Computed values

Cd4Be2STe5 (space group P3m1) was studied in GGA-PBEsol, where its lowest optical phonon at the zone centre (negative if imaginary) equals -120.7 cm⁻¹.
Mn₂GaBi₃ (space group P4̄m2, No. 115) was studied in r²SCAN, where its volume equals 23.5 Å³/atom.